We ran MS0 on InGa2NAsP (space group Pm) (remark: doubtful: it includes the strain energy of another functional's geometry) and found that its formation energy is -0.2 eV per atom.